I4/mcm Co2B(101)/Pm-3m NdCd(110) | r²SCAN+rVV10 | work of interfacial separation 3.15 J/m² | minimum interfacial distance 2.44 Å | contact potential 1.12 eV
Y0.6P0.4O1.9/4H-SiC stack | r²SCAN with hybrid band edges (remark: a learned potential made the glass) | Ev(4H-SiC) - Ev(Y0.6P0.4O1.9) 2.56 eV
HfOs/AlN(0001) interface | DFT (r2SCAN) | interface energy E_int 2.55 J/m²
Ni(001)/ScN(001) (rock salt type) interface | r²SCAN+rVV10 with HSE06 band edges | Schottky barrier to the conduction band -0.02 eV
P6/mmm YSi2(10-11) on Pnma SrTa2O6(100) | r²SCAN+rVV10 | minimum interfacial distance 2.16 Å | dipole potential step across the interface 0.60 eV
NiAs/ZnO(10-10) interface | r²SCAN with HSE06 band edges (remark: this method failed its lab check) | Schottky barrier to the conduction band 0.16 eV | Schottky barrier to the valence band 2.34 eV
LaGa0.75In0.25O3/KNbO3 heterostructure grown on SrTiO3(001) | a dielectric-dependent hybrid with spin–orbit coupling | Ev(LaGa0.75In0.25O3) - Ev(KNbO3) 0.051 eV | computed band gap Eg of LaGa0.75In0.25O3 5.604 eV | computed band gap Eg of KNbO3 2.983 eV
I-4 Ni3P(110) on Pm-3m K3AuO(110) | r²SCAN+rVV10 | minimum interfacial distance 2.94 Å | dipole potential step across the interface 3.06 eV
Ir(001)/IrO2(100) (rutile type) interface | r²SCAN+rVV10 | work of separation (WoS) 3.55 J/m² | work of adhesion (capped at twice the metal surface energy) 3.55 J/m² | contact angle 90 ° | equilibrium interface separation deq 1.59 Å
P-421c Pd4S(110)/R32 Ni3Se2(10-11) | r²SCAN+rVV10 | work of interfacial separation 2.03 J/m² | minimum interfacial distance 2.40 Å | contact potential 0.05 eV
NiGe/AlGaAs2(110) interface | DFT (r2SCAN) | interface energy E_int 1.19 J/m²
CuPd(110)/CaF2(110) (fluorite type) interface | r²SCAN+rVV10 with HSE06 band edges | Schottky barrier to the conduction band 4.82 eV
Pm-3n Nb3Sn(100)/Fm-3m CdO(100) | r²SCAN+rVV10 (remark: this method failed a lab check: work of separation) | work of interfacial separation 2.56 J/m²
Hf2Ga on 3C-SiC(001) | r²SCAN with HSE06 band edges (remark: this method failed its lab check) | Schottky barrier to the conduction band 0.32 eV | Schottky barrier to the valence band 1.91 eV
Fm-3m VN(100)/Cmcm Sr2Ta2O7(010) | r²SCAN+rVV10 | minimum interfacial distance 2.06 Å | dipole potential step across the interface 0.59 eV
ML PtTe2/Ni(111) interface | r²SCAN+rVV10 with HSE06 band edges (remark: this method failed a lab check: a barrier's change between two contacts, against spectra) | Schottky barrier to the conduction band 0.977 eV | Schottky barrier to the valence band -0.326 eV
I-42m V3S(110)/C2/m TaAs2(10-1) | r²SCAN+rVV10 | work of interfacial separation 2.41 J/m² | minimum interfacial distance 2.42 Å | contact potential -1.20 eV
Sb in place of Ge at the interface of GaAs on Ge(001), 1.55×10¹⁴ per cm² | hybrid DFT (HSE06) | relative energy when substituting for Ge in the bulk-like region of Ge (main interface site = 0) 0.09 eV | energy at the substitutional site in the third Ge atomic layer relative to the main interface site 0.04 eV | energy change on moving the impurity from the main interface site to a substitutional site in the second atomic layer of Ge 0.00 eV
P42/mnm RuO2(110)/Fm-3m K2PdCl6(100) | r²SCAN+rVV10 (remark: this method failed a lab check: work of separation) | work of interfacial separation 0.62 J/m²
C2/c CaGa4O7(110) covered by Fm-3m Cu(100) | r²SCAN+rVV10 with HSE06 band edges (remark: this method failed a lab check: a barrier's change between two metals on one substrate) | Schottky barrier to the conduction band 1.40 eV | Schottky barrier to the valence band 3.08 eV
C49-TiSi2/CdS(10-10) interface | DFT (r2SCAN) | interface energy E_int 0.10 J/m²
B_Ge or B_Si at the Ge/Si(001) interface, 1.69×10¹⁴ per cm² | hybrid DFT (HSE06) | interfacial segregation energy (Si bulk reference) -0.39 eV | interfacial segregation energy (Ge bulk reference) 0.13 eV | partitioning energy (bulk Ge minus bulk Si) -0.52 eV
Pm-3m LaZn(111) on P-3m1 HfS2(0001) | r²SCAN+rVV10 with HSE06 band edges (remark: this method failed a lab check: a barrier's change between two metals on one substrate) | Schottky barrier to the conduction band 0.26 eV | Schottky barrier to the valence band 1.59 eV
RuO2/InAs(001) interface | r²SCAN with HSE06 band edges (remark: this method failed a lab check: a barrier's change between two contacts on one III–V crystal; this method failed a lab check: a barrier's change between two nitrides or other such compounds on Si or Ge) | Schottky barrier to the conduction band -0.45 eV | Schottky barrier to the valence band 0.70 eV